Computed values

Calculations on an O atom (bonded to 3 In at 2.04 to 2.10 Å) in InGaZnO₄ in the amorphous phase (defect-free, melt-quenched sample 4) with r2SCAN with semicore states (remark: such values missed their lab check; a learned potential made the glass) yield a ¹⁷O quadrupolar coupling constant C_Q of 5.02 MHz.